First-principles data

triclinic ordered AlSb0.2P0.4As0.4 (space group P1) by PET-MAD-S 1.6 (machine-learned potential) -> shear modulus (VRH average) 39.94 GPa, Hill-averaged Young's modulus 99.92 GPa, largest normal-mode wavenumber at the simulation cell's Brillouin-zone center 422.2 cm^-1, formation energy referenced to the Imm2 phases of Al5P3As2 and Al5Sb3As2 21.96 meV/atom
trigonal TaWMo3P5 (space group P3m1) by PET-OMat-S (machine-learned potential) -> shear modulus (VRH average) 138.7 GPa, Hill-averaged Young's modulus 341.4 GPa, elastic stiffness c11 325.5 GPa, elastic stiffness c12 111.6 GPa, elastic stiffness c13 145.2 GPa, elastic stiffness c33 502.2 GPa
orthorhombic Co2Ni3 (space group Immm) by PET-OMat-S (machine-learned potential) -> shear modulus (VRH average) 96.93 GPa, Hill-averaged Young's modulus 247.7 GPa, ν_VRH 0.278, vL (polycrystal) 5.896 km s⁻¹, transverse elastic wave velocity in the polycrystal 3.271 km s⁻¹, Debye temperature from elastic constants 491.1 K; vs measured: Co0.4Ni0.6 (alloy, Fm-3m): Young's modulus = 199.07 GPa (film, electrodeposited)
orthorhombic GaAlNP (space group Pmn2_1) by DFT-r2SCAN -> shear modulus (VRH average) 66.51 GPa, Hill-averaged Young's modulus 168.5 GPa, ν_VRH 0.267, empirically predicted hardness HV 10.04 GPa, vL (polycrystal) 7.360 km s⁻¹, transverse elastic wave velocity in the polycrystal 4.153 km s⁻¹